DFT results

According to HSE06, Si substitutional at the Mo site of freestanding single-layer 2H-MoTe2 (remark: a lower bound, as the guest's own compounds aren't counted; not checked against measurements) has a formation energy when neutral (Mo-rich, with Si from diamond-structure Si) of 3.09 eV and a formation energy when neutral (Te-rich, with Si from diamond-structure Si) of 2.09 eV.
At the HSE06 level, Sc substitutional at the W site of freestanding single-layer 2H-WSe2 (remark: not checked against measurements) shows a formation energy when neutral (from hcp Sc and bcc W) of -0.36 eV.
At the HSE06 level, O adsorbed on free-standing single-layer InSe (remark: the same atoms are lower as another defect; not checked against measurements) shows a formation energy when neutral (from O2 gas) of 0.11 eV.
At the HSE06 level, a complex of W-site vanadium and a neighboring hydrogen adatom in freestanding single-layer 2H-WS2 (remark: the same atoms are lower as another defect; a hybrid suits the metal reservoir poorly; a lower bound, as the guest's own compounds aren't counted; not checked against measurements) shows a formation energy when neutral (W-rich, with V from bcc V and H from H2 gas) of 0.20 eV and a formation energy when neutral (S-rich, with V from bcc V and H from H2 gas) of -2.55 eV.